{"compound": "WCo7", "space_group": "Fm-3m, #225", "system": "(001) in-plane biaxial strain of +2%, no out-of-plane cell relaxation", "method": "PBEsol", "E(ε) − E(0) [meV atom⁻¹]": 13.63, "average in-plane stress (tensile positive) [GPa]": 9.996}
{"compound": "β-molybdenum disilicide", "space_group": "P6222, #180", "system": "under uniaxial strain of -0.5% in the [11-20] direction", "method": "PET-MAD-S 1.6 (machine-learned potential)", "E(ε) − E(0) [meV atom⁻¹]": 0.323, "uniaxial normal stress (compression negative) [GPa]": -1.582}
{"compound": "SnTe3", "space_group": "Cmcm, #63", "method": "HSE06", "remark": "doubtful: it includes the strain energy of another functional's geometry", "energy difference ΔE with respect to the P4/nmm phase [meV atom⁻¹]": 3.46}
{"compound": "MoPd3Si2", "space_group": "P4/mmm, #123", "method": "r2SCAN", "elastic stiffness coefficient c33 [GPa]": 236.6, "elastic stiffness coefficient c44 [GPa]": 43.43, "Voigt-Reuss-Hill Poisson ratio ν_VRH": 0.410, "longitudinal acoustic velocity (polycrystalline average) [km s⁻¹]": 5.258, "speed of sound (shear waves, polycrystal) [km s⁻¹]": 2.052, "Θ_D (elastic) [K]": 286.0}